rev-vdW-DF2//r²SCAN+rVV10 gives the reaction O-H* + PCl3 → O-PCl2* + HCl on methylated amorphous SiO2 (a model of SiOCH), with 2.8 Si-CH3 and 1.4 OH per nm² (1.45 nm² cell) (remark: r2SCAN+rVV10 missed its lab check on barriers; one patch of a glass that a learned potential made; the slab may have a lower form) a reaction barrier from the adsorbed state of 1.32 eV and a TS energy relative to separated reactants of 0.84 eV.
HSE06-D3(BJ)//r²SCAN+rVV10 predicts that the etch step (*Ge)2GeCl2 → the surface without it + GeCl2(g) (GeCl2 leaving; once the site has reacted with 1 Cl2) on 2×1-reconstructed Si0.5Ge0.5(100) surface, one Cl per dimer atom (at a site where one Ge atom starts bonded to Cl at 2.14, Cl at 2.25, Ge at 2.43, Ge at 2.53 Å, 1.22 nm² cell) (remark: r2SCAN+rVV10 missed its lab check on barriers; a lower path may exist; includes the strain of a crowded layer; one random arrangement of the alloy) has an activation energy from the initial state of 0.93 eV, an ETS − E_intermediate for the reverse step of 0.83 eV and an overall energy barrier, desorption included (largest energy rise from any state to any later state) of 1.10 eV.
HSE06-D3(BJ)//r²SCAN+rVV10 gives the etch step (*Si)GeI3 + HCl(g) → *SiH + GeI3Cl(g) (HCl breaking the last Ge-Si back bond) on Si(111):H with one H per top Si (1.15 nm^2 surface supercell) (remark: r2SCAN+rVV10 missed its lab check on barriers; a lower path may exist) an energy barrier from the adsorbed state of 2.66 eV, a TS energy relative to separated reactants of 2.37 eV, a reverse activation barrier relative to the adsorbed products of 2.25 eV and an overall energy barrier, desorption included (largest energy rise from any state to any later state) of 2.66 eV.
HSE06-D3(BJ)//r²SCAN+rVV10 with a CCSD(T) cluster correction gives the etch step (*N)2(*NH)SiF + HF(g) → (*N)2SiF2···*NH2 (HF adding across the Si-N back bond (to *NH); biaxially strained by -4%) on (0001) face of beta-Si3N4 carrying 6.0 NH2 and 6.0 NH groups per square nanometer (supercell cross-section 1.38 nm²) (remark: r2SCAN+rVV10 missed its lab check on barriers; a lower path may exist) an activation energy Ea with respect to the adsorbed reactant state of 1.58 eV, a barrier height relative to the separated reactants of 1.15 eV and a reverse activation energy of 0.76 eV.